Calculated properties

compound  case  theory  remark  result
nitrogen on the oxygen site with added hydrogen near the interface of a-Al2O3 on a-InGa3Zn2O8  0.2 Å deep in a-InGa3Zn2O8, measured from interface 1  HISS  one site in one model; a metastable level in HSE06; the passivant doesn't stay bonded at the defect; includes a wider rearrangement of the stack; an unsure charge correction; the same calculation in HSE06 missed its lab check  transition level above valence band of amorphous InGa3Zn2O8 (+5/+4) 2.00 eV
carbon on the oxygen site with added hydrogen near the interface of a-HfO2 on a-InGa3Zn2O8  0.1 Å deep in a-HfO2, measured from interface 1  TASK  one site in one model; the glass itself may hold the carrier; the passivant doesn't stay bonded at the defect; includes a wider rearrangement of the stack; its depth differs with its charge; the same calculation in HSE06 missed its lab check  transition level above valence band of amorphous InGa3Zn2O8 (+7/+5) 1.72 eV